{"formula": "(110) Cl6 Fe1 Fr2 Na1 surface", "sg": "Fm-3m, No. 225", "case": "11.0 Å thick film", "xc": "PBEsol", "E_vac − E_CBM [eV]": 5.73}
{"formula": "Mo1 S3 Se1 W1", "case": "neutral S-on-W antisite defect in a sheet, 36-atom simulation cell", "xc": "r2SCAN", "remark": "doubtful", "E_vac − E_CBM [eV]": 5.12}
{"formula": "Ga2TeS", "case": "neutral S-on-Te antisite in a sheet, 32-atom cell", "xc": "PBEsol", "remark": "doubtful", "E_vac − E_CBM [eV]": 4.27}
{"formula": "(100) Cs4 O4 Ru1 surface", "sg": "I4/m, No. 87", "case": "12.8 Å thick film", "xc": "r2SCAN", "remark": "not the ground state", "E_vac − E_CBM [eV]": 0.87}
{"formula": "(11-20) As1 Ca1 H1 Zn1 surface", "sg": "R-3m, No. 166", "case": "10.2 Å thick film", "xc": "HSE06", "E_vac − E_CBM [eV]": 2.71}
{"formula": "(100) ordered InP0.4As0.6 surface", "sg": "I-4m2, No. 119", "case": "6.4 Å thick film", "xc": "HSE06", "E_vac − E_CBM [eV]": 4.33}
{"formula": "Mg2SiO4", "sg": "Fddd", "case": "(001) surface, 13.5 Å film", "xc": "AM05", "E_vac − E_CBM [eV]": 3.10}
{"formula": "Pt1 S1 Se3 Sn1", "sg": "Cm, No. 8", "case": "freestanding sheet, 2-layer stack", "xc": "r2SCAN+rVV10", "remark": "doubtful", "E_vac − E_CBM [eV]": 5.08}
{"formula": "SrPbZn2O2S2", "sg": "P3m1", "case": "sheet, 1 layer", "xc": "r2SCAN+rVV10", "remark": "doubtful", "E_vac − E_CBM [eV]": 5.82}
{"formula": "(110) Be1 Te2 Zn1 surface", "sg": "I-42d, No. 122", "case": "8.3 Å thick film", "xc": "HSE06", "E_vac − E_CBM [eV]": 3.00}
{"formula": "Sb2S3", "case": "neutral Sb vacancy (3-fold site) in a sheet, 30-atom cell", "xc": "HSE03", "remark": "doubtful", "E_vac − E_CBM [eV]": 5.19}
{"formula": "Mn1 S2", "sg": "P-3m1, No. 164", "case": "freestanding sheet, 3-layer stack", "xc": "SCAN+rVV10", "E_vac − E_CBM [eV]": 5.63}